Simulation summary

OH-terminated a-MoO3 (4.1 OH/nm²) as a model for molybdenum native oxide, reaction O-H* + MoO2Cl2 → O-MoO2Cl* + HCl at a full inhibitor layer of 3-hexyne (bound by hexyne + H* → C6H11*; 2.7 per nm²), supercell area of 1.46 nm²
functional: optB88-vdW//r2SCAN+rVV10
remark: not checked against measurements; from a constrained structure, not a true saddle; one patch of a glass that a learned potential made; the products lie above the transition state
ΔE_TS (vs. separated reactants): 0.03 eV
change in transition-state energy on inhibition, inhibited minus uninhibited, most favourable site on each surface: 0.03 eV

reaction TaF5* + AlI2* → TaF4* + AlFI2* on the Al-terminated Al3Ta(110) surface
functional: harmonic transition-state theory on optB88-vdW//rev-vdW-DF2
remark: the same calculation in rev-vdW-DF2 missed its lab check on barriers
log10 k_fwd (s⁻¹ per site, unit coverages) at 200 °C: 11.8
log10 k_fwd (s⁻¹ per site, unit coverages) at 300 °C: 12.0
log10 k_fwd (s⁻¹ per site, unit coverages) at 400 °C: 12.2
log10 of the reverse rate coefficient in s⁻¹ per surface site at 300 °C, for unit coverages of the reacting species: 4.8

the gas-phase dissociation TeOBr2⁺ → TeBr2⁺ + O
functional: ωB97M-V//ωB97X-D3(BJ)
remark: not checked against measurements
0 K dissociation energy: 2.08 eV

fluorinated α-Al2O3(0001), with 15.3 bridging F per nm², after replacing 4.4 O per nm² by 2 F each, removal of one surface atom as AlF3(g), 1.37 nm² cell
functional: r2SCAN+rVV10
remark: not checked against measurements; a rebuilt layer, which a real surface needn't reach; an upper bound
ΔE_removal at the most favorable site found, with any ligands drawn from the surface: 3.05 eV

amorphous InGaZnO4, O atom (neighbours Ga at 1.93 Å (which has 4 O), Zn at 1.98 Å (5 O), Zn at 2.14 Å (4 O), In at 2.15 Å (6 O)), defect-free, quenched sample 3, 1 eV broadening, energy scale calibrated to ZnO's measured peak
functional: r2SCAN with a full core hole
remark: such values missed their lab check; a learned potential made the glass
O K-edge onset energy (σ = 0.25 Mb): 532.49 eV
absorption-weighted mean photon energy ⟨E⟩ at the O K edge from 528 to 548 eV: 538.37 eV
O K-edge NEXAFS peak position (1st of 3): 534.5 eV
E_peak (O K-edge XAS, 2nd of 3 peaks): 539.4 eV
energy of the 3rd of 3 peaks in the O K-edge XAS spectrum: 545.0 eV

the gas-phase ion-pair formation e⁻ + SnCl3(OtBu) → SnCl3⁻ + OtBu⁺ (rearranged) + e⁻
functional: ωB97M-V//ωB97X-D3(BJ)
remark: not checked against measurements
thermodynamic threshold (T = 0 K): 4.93 eV

silicon dangling bond with back bonds to two silicon atoms and one oxygen atom near the interface of HfO2/nitrided SiO2 on (001) silicon, 0.4 Å into the Si from interface 4, the lower (001) face of Si against SiO2, total charge 0, reaction: Si• + H2 → Si-H + H
functional: r2SCAN+rVV10
remark: one path at one site in one model; the released atom ends up bonded, not free; more than one step, with one saddle converged; the same calculation in HSE06 missed its lab check
relative energy of the transition state (zero: separated neutral dangling bond and H2 gas molecule): 0.84 eV

SiO2 in non-crystalline form, one CH4 molecule, in the ring of 7 Si and 7 O forming one cell's limiting constriction, whose centre lies 2.26 Å from the nearest atom of the undistorted network, shortest contact 2.13 Å for H···O
functional: r2SCAN on r2SCAN+rVV10 geometries
remark: not checked against measurements; a learned potential made the glass
energy barrier for permeation from the gas phase to the highest saddle point on the most favourable path through the glass: 1.72 eV
migration barrier from the lowest-energy site to the highest saddle point on the most favorable path through the glass: 1.71 eV

tungsten (W) (Im-3m), suspended (110)-oriented film, 1.12 nm in thickness,, 5-atomic-layer-thick film
functional: r2SCAN meta-GGA
remark: not checked against measurements
energy per atom relative to the bulk crystal at 0 K: 0.631 eV/atom
surface excess energy based on nominal area at 0 K: 3.55 J/m2

a-In–Ga–Zn–O with cation ratio In:Ga:Zn = 1:1:2, Zn atom (bonded to 4 O; 2.30 Å from the defect) at interstitial H (charge -1; as a hydroxyl; nearest metals Zn at 2.3 Å, Zn at 2.3 Å, Ga at 2.5 Å, Ga at 2.8 Å and In at 3.0 Å)
functional: HSE06 on r2SCAN geometries
remark: such values missed their lab check; a learned potential made the glass; metals trap two of the electrons, and in HSE06 such forms are almost never as stable as charge +1
nuclear quadrupole coupling constant C_Q of ⁶⁷Zn: 18.5 MHz

clean (100)-oriented TiN surface, full inhibitor layer of acetic acid (bound by AcOH → C2H3O2* + ½ H2), 1.78 nm² supercell, coverage of 5.6 molecules/nm²
functional: rev-vdW-DF2//r2SCAN+rVV10
remark: r2SCAN+rVV10 missed its lab check on layers' densities and losses
mean ΔE_r per molecule: -2.25 eV
ΔE_r of re-attaching the weakest-held molecule: -2.24 eV

beta-Si3N4 (0001) with 6.0 OH and 6.0 NH groups per nm², reaction O-[C4H12NSi]* + HfCl4 → O-HfCl3* + [C4H12NSi]Cl at a full inhibitor layer of bis(dimethylamino)dimethylsilane (bound by SiMe2(NMe2)2 + H* → SiC4H12N* + C2H7N; 2.0 per nm²), less one molecule per cell,, supercell area of 1.50 nm²
functional: r2SCAN+rVV10
remark: the slab has a lower form
interatomic distance between the reacting silicon and chlorine atoms at the transition state: 2.80 Å
interatomic distance between the reacting hafnium and oxygen atoms at the transition state: 2.26 Å
interatomic distance between the reacting silicon and oxygen atoms at the transition state: 2.49 Å
interatomic distance between the reacting hafnium and chlorine atoms at the transition state: 2.42 Å

aqueous oxidation of the Si-B bond of SiH2(OH)-BH3⁻ (a cluster model of boron-doped silicon) by HO2⁻, 3 addl. explicit H2O, 1 M etchant, alt. path (not lowest found), stepwise oxidation
functional: ωB97M-V/SMD//B3LYP-D4
remark: this method missed its lab check; continuum solvation is poor at so high a charge
ΔG‡ at 25 °C (maximum rise in G from the reactants or any prior minimum): 92.2 kJ mol⁻¹

2H-WSe2 (P63/mmc), interstitial Co
functional: r2SCAN+rVV10 with HSE06 band edges
remark: a lower state may be missing; a charge may not be stable; such peaks were too low in GaN
photoluminescence peak energy for radiative recombination of a valence-band hole with the defect in charge state 0: 0.62 eV

Al2Ca (Fd-3m), V_Ca center
functional: RPBE
remark: the same calculation in r2SCAN missed its lab check on diffusion in compounds
effective formation energy at 300 °C and exact stoichiometry: 1.35 eV

the gas-phase reaction RuCp2 + HF → RuCpF + CpH
functional: transition-state theory on r2SCAN-D4//PBE0-D3(BJ)
remark: not checked against measurements; the saddle lies below the separated products; the barrier from the reactants' complex may be much higher
log10(k′/s⁻¹), with k′ the pseudo-first-order rate constant at 100 Pa co-reactant and 200 °C: -16.0
log10(k′/s⁻¹), with k′ the pseudo-first-order rate constant at 100 Pa co-reactant and 300 °C: -11.5
log10(k′/s⁻¹), with k′ the pseudo-first-order rate constant at 100 Pa co-reactant and 400 °C: -8.4

pseudomorphic Os on clean Ti-terminated TiN(111)
functional: RPBE
remark: the same calculation in r2SCAN+rVV10 missed its lab check on wetting; the slab's magnetism may be an artefact
energy per atom to add ML 1, referenced to strain-free bulk metal (negative if wetting): 0.07 eV
per-atom energy of added monolayer 2 with the unstrained bulk metal as zero: 0.74 eV
per-atom energy of added monolayer 3 with the unstrained bulk metal as zero: 0.26 eV
γ(1 ML/substrate) − γ(bare substrate), with μ_metal = E_bulk: 0.15 J/m2
−E_ads per atom for the first monolayer, relative to free atoms (positive = bound): 7.52 eV

abstraction reaction NbI5 + H → NbI4 + HI in the gas phase
functional: ωB97M-V//ωB97X-D3(BJ)
remark: this method missed its lab check on transition metals' reaction enthalpies
enthalpy change from reactants to products at 298 K: -198.3 kJ mol⁻¹
free enthalpy of reaction Δ_rG at 100 °C and 1 bar: -217.9 kJ mol⁻¹
free enthalpy of reaction Δ_rG at 200 °C and 1 bar: -223.0 kJ mol⁻¹
free enthalpy of reaction Δ_rG at 300 °C and 1 bar: -227.9 kJ mol⁻¹
free enthalpy of reaction Δ_rG at 400 °C and 1 bar: -232.6 kJ mol⁻¹

monoclinic HfO2(-111) hydroxylated to 2.3 bridged and 2.3 terminal OH groups/nm², I atom (in HfI2; bonded to Hf, and to Hf of the surface; accepting an H bond from O) of the adsorbed product of the step O-H* + O-HfI3* → (O)2HfI2* + HI (earlier: HfI4 binds at O-H and loses I as HI), adsorbed at an areal density of 0.76/nm²
functional: r2SCAN ΔSCF on r2SCAN+rVV10 geometries
remark: its lab check passed, but had no case like this; the product may have lower forms
binding energy E_b of the iodine 3d5/2 level with respect to the vacuum level of the surface without adsorbates (calibrated to one measured line): 624.06 eV

paired Si_Hf and V_O at the 180° DW on (010) in o-Hf0.5Zr0.5O2 (Pca2_1), X_2^- mode changes sign across the DW, polar layers unshifted (locally Pbca), [001] layered cation ordering, q = 0, pair at (0, 0, 0) and (0.25, -0.25, -0.25) in the nonpolar reference cell, O_3c site, 1 pair/53 Å² of DW, DW motion by O shifts across the cation plane
functional: HSE06 on r2SCAN+rVV10 geometries
remark: not checked against measurements
intrinsic domain-wall motion barrier (no defect) for the same wall area: 0.849 eV

MoSi2 (I4/mmm), C11b structure, in tension along [111], other stresses relaxed
functional: r2SCAN meta-GGA
remark: past the first instability in r2SCAN
effective elastic modulus of the slowest sound wave at tensile strain ε = 12.5%: 74.7 GPa
effective elastic modulus of the slowest sound wave at tensile strain ε = 15%: 34.3 GPa

silicon-I, (F_i + O_i) complex, charge 0, spin 1/2, about Cs symmetry, nucleus: Si with 4 Si at 2.33 to 2.36 Å, 5.45 Å from the atom with the most spin
functional: DD-PBE0 on HSE06 geometries
remark: this charge is never the stable one
integrated spin magnetization in the atom's Voronoi volume: 0.009 electrons

amorphous In-Ga mixed oxide with a molar In-to-Ga ratio of 1:5, O atom (bonded to 1 In and 2 Ga at 1.84 to 2.17 Å), defect-free, melt-quenched sample 1
functional: r2SCAN meta-GGA
remark: such values missed their lab check; a learned potential made the glass
C_Q(¹⁷O): 5.63 MHz
EFG tensor asymmetry: 0.10

Rh (Fm-3m), V on Rh's site at the top of the slip by 1/6[11-2] on (111)
functional: PBEsol on r2SCAN geometries
remark: not checked against measurements
ΔE_seg (site adjacent to the fault plane, nearest position, negative = segregation favored): 0.065 eV
minimum segregation energy among sites near the fault, negative if attractive: -0.124 eV